First-principles data

In3WO6 [#148], transition: Néel | HSE06 fit to orders (remark: above the gap, and may be far too high) | HSE06 spin-wave bandwidth from exchange constants fitted to magnetic orderings 193 meV